## Zn₃PI₂Br (Pm), (010) slab
band alignment in G0W0 (on r2SCAN's bands) results
ionization energy (G0W0): 6.72 eV
electron affinity χ of the lowest-energy surface from G_0W_0: 3.60 eV

## BaCa₃Ti₈F₄₀ (Cm), (111) slab
r²SCAN results
surface energy σ: 0.17 J m⁻²